[r2SCAN+U] YFe3(BO3)4 [P3121, no. 152]: mean Bader charge (Y) = 2.33 e, mean Bader charge (Fe) = 2.02 e, mean Bader charge (B) = 2.42 e, mean Bader charge (O) = -1.51 e
[r²SCAN] Nb-Rh-Ir compound Nb3Rh2Ir [P4/mmm, no. 123], Mössbauer hyperfine parameters of 193Ir: isomer shift against Ir metal (Ir) = 1.12 mm/s
[r²SCAN] Pt-Fe-Al compound Pt2FeAl [P4/mmm, no. 123]: width of hyperbolic range = 0.00 eV, mean interband ε2 from 800 to 2500 nm = 42
[r²SCAN] La-Mg-Pd compound La6Mg4Pd13 [Im-3m, no. 229]: interband ε2 (0.5 eV) = 61, interband ε2 (0.75 eV) = 39, interband ε2 (1 eV) = 26, interband ε2 (1.25 eV) = 29, interband ε2 (1.5 eV) = 23, interband ε2 (2 eV) = 19
[r²SCAN] Ti-Ta-W compound Ti2TaW [Imma, no. 74]: unscreened plasma energy of free electrons = 5.02 eV, least unscreened plasma energy over polarisations = 3.57 eV, lowest plasmon = 14.27 eV, plasmonic quality −ε1/ε2 at 633 nm = 0.11, sunlight absorbed by an opaque piece = 39 %, daylight through a 10 nm film = 26 %
[HSE] lithium samarium holmium telluride (Li2SmHoTe4) [P2/m, no. 10] (remark: 4f levels left out): calculated least direct gap = 1.45 eV, calculated band gap with spin-orbit coupling = 1.17 eV, calculated least direct gap with spin-orbit coupling = 1.17 eV
[r²SCAN] Sc3Zr3MnTe2 [P-62m]: resistivity times mean free path along worst axis = 111 ×10⁻¹⁶ Ω m²
[r²SCAN] Na2UB2O7 [C2/c]: calculated least direct gap with spin-orbit coupling = 2.16 eV
[r²SCAN] LaPt2O4 [I41/a]: quadrupole coupling size (O) = 6.38 MHz, highest NQR line (O) = 1.76 MHz
[r²SCAN] La2IrAuZn4 [Amm2]: states at the Fermi level = 0.50 per eV per atom
[r²SCAN] LaCu3Al5 [Cmcm]: electrons per atom (filled shells, La 5d) = 2.1, band centre from the Fermi level (filled shells, La 5d) = -2.08 eV, electrons per atom (filled shells, La 4f) = 0.2, band centre from the Fermi level (filled shells, La 4f) = -1.58 eV, electrons per atom (filled shells, Cu 3d) = 9.7, band centre from the Fermi level (filled shells, Cu 3d) = -4.02 eV
[r2SCAN+rVV10 shifted to the HSE06 gap] Tl3Ce3PaS8 [R-3m]: calculated onset above band gap = 0.00 eV, onset of direct absorption at 10 per μm = 4.49 eV, direct absorption at 589 nm = 2.6 per μm, efficiency of an ideal solar cell 0.5 μm thick by direct absorption = 22.1 %